DFT results

At the PBE level, ordered Sn₀.₂₅Si₀.₇₅C (R3m) shows a hole conductivity effective mass (directional harmonic mean) of 0.556 m0, a G_VRH of 142.7 GPa, a VRH Young's modulus of 339.3 GPa, a second-order elastic constant C11 of 393.6 GPa and a second-order elastic constant C12 of 83.45 GPa.